Q: What does PBE give for the (010) Al5 As3 P1 Sb1 surface (Imm2) (t_film = 6.1 Å) (remark: doubtful: the cell's symmetry or starting geometry may have kept it from a lower structure)?
A: The surface energy is 0.7 J/m².